With G0W0 with the Bethe-Salpeter equation (from r²SCAN), we obtain for CdNaBr<sub>3</sub> in R-3 (remark: estimated for the indirect exciton, with the direct one at 4.83 eV) a calculated optical band gap (G0W0-BSE) of 4.70 eV. With G0W0 with the Bethe-Salpeter equation (from r²SCAN), we obtain for CaK<sub>2</sub>As<sub>2</sub>O<sub>7</sub> in C2/c a calculated optical band gap (G0W0-BSE) of 5.86 eV, a lowest G₀W₀-BSE excitation energy at Q = 0 of 5.86 eV and a calculated binding energy of the exciton associated with the optical gap of 1.15 eV. Calculations on Li<sub>4</sub>K<sub>2</sub>S<sub>3</sub> in I4/mmm with G0W0 with the Bethe-Salpeter equation (from r²SCAN) yield a calculated optical band gap (G0W0-BSE) of 5.04 eV, a lowest G₀W₀-BSE excitation energy at Q = 0 of 5.07 eV and a calculated binding energy of the exciton associated with the optical gap of 0.47 eV. With G0W0 with the Bethe-Salpeter equation (from r²SCAN), we obtain for Ba<sub>2</sub>NH in R-3m (remark: estimated for the indirect exciton, with the direct one at 1.91 eV) a calculated optical band gap (G0W0-BSE) of 1.62 eV.